DFT results

Calculations on ReBe16Sn15As32 in P-4 with r2SCAN yield a bulk modulus K of 69 GPa.
With r2SCAN, we obtain for HfCo₃ intermetallic in Pm-3m, no. 221 a volume of 12.7 Å^3/atom.
With r2SCAN, we obtain for silver zinc gallium telluride (AgZnGaTe₃) in Cm, no. 8 a bulk modulus K of 47 GPa.
Calculations on indium gallium bromide (InGaBr₃) in P2₁/c, no. 14 with r²SCAN+rVV10 yield a shear elastic modulus of 5 GPa and a Young's modulus of 14 GPa.
With the study of doping limits (r²SCAN, against HSE06's band edges), we obtain for strontium zinc oxide (SrZn₇O₈) in P3m1, no. 156 an EC − EF at the n-type doping limit of -1.25 eV and a VBM-referenced Fermi energy at the hole-doping limit of 0.77 eV.
Calculations on magnesium gallium telluride (MgGa₂Te₄) in I-4, no. 82 with r²SCAN+rVV10 yield a net magnetization of 0.00 μ_B/atom.
With r2SCAN, we obtain for a (110) slab of CoCu₃Al₄ intermetallic in Im-3m, no. 229 (non-spin-polarized) a specific surface energy of 1.34 J/m^2.
With r2SCAN, we obtain for a (3-1-21) slab of Al₄B₆O₁₅ in R3, no. 146 a specific surface energy of 1.05 J/m^2.
Calculations on a (11-2) slab of tantalum niobium carbide (TaNb₅C₄) in C2/m, no. 12 with r2SCAN yield a specific surface energy of 2.17 J/m^2.
With r²SCAN+rVV10, we obtain for LaZnIn₃ intermetallic in I4mm, no. 107 a mean specific surface energy of the Wulff polyhedron of 0.823 J/m^2, a Wulff area fraction of the main facet family of 68 %, a particle flatness (Wulff model) of 1, a crystal elongation from the Wulff construction of 1.19, an equilibrium crystal shape (ECS) sphericity Ψ of 0.92 and an E_f of a 5 nm nanoparticle of -0.310 eV/atom.
With r2SCAN, we obtain for a (111) slab of TaMo intermetallic in Cmmm, no. 65 a specific surface energy of 2.85 J/m^2.
Calculations on ScZrN2 in P4/mmm with r²SCAN+rVV10 yield a bulk modulus K of 246 GPa.
With PBEsol, we obtain for a (103) slab of ThCr2Si2-type LaIr₂Si₂ a vacuum work function of 3.94 eV.
Calculations on silver magnesium chloride (AgMgCl₃) in R-3, no. 148 with an optimally tuned hybrid (PBE-based) yield a tuned fraction of short-range exact exchange of 41.1 % and a WF spread Ω for the orbital used to tune the hybrid of 0.73 Å².
With r2SCAN, we obtain for Co₄Zn intermetallic in I4/m, no. 87 a theoretical density of 8.78 g/cm³, an energy relative to competing phases of 28 meV atom⁻¹, an energy of cohesion of 4.07 eV/atom and a density of states at the Fermi level of 0.78 per eV per atom.
With r2SCAN, we obtain for BaSrCaWO₆ in Cm, no. 8 a heat of formation of -3.05 eV/atom.